First-principles data

When the initial uptake of tricarbonyl(trimethylenemethane)ruthenium after the inhibitor (dimethylamino)trimethylsilane (100 Pa; a layer with a one-molecule gap in each cell wherever it stays) on bare Co(0001) versus amorphous SiO2 with 4.1 OH per nm² (precursor at 10 Pa) is calculated with transition-state theory on r2SCAN+rVV10 (no better than guessing on published processes) (remark: this method missed its lab check on sticking probabilities; first steps on ideal surfaces, not a film's selectivity; one patch of a glass that a learned potential made; the limits are for a further step that takes 1 s or no time; the reference surface relaxed to a lower form; the slab has a lower form; this approach missed its lab check on selectivity; uptake on Co(0001) may be too high; uptake on SiO2 is rough), the lower limit of log10 of the uptake rate on Co(0001) over that on SiO2 (250 °C) is 15.7 and the upper limit of log10 of the uptake rate on Co(0001) over that on SiO2 (250 °C) is 17.4.